DFT results

Calculations on Ba₃Sc₂O₆ (I4/mmm) with r2SCAN yield a formation energy of -3.33 eV per atom. With r2SCAN, we obtain for Ca5Ga2N4 (Cmce) a formation energy of -0.93 eV per atom. With r2SCAN+rVV10, we obtain for BiTeSe₃ (P2₁/m) a formation energy of -0.10 eV per atom. With r2SCAN, we obtain for La2Pd2O7 (Fd-3m) a formation energy of -2.02 eV per atom.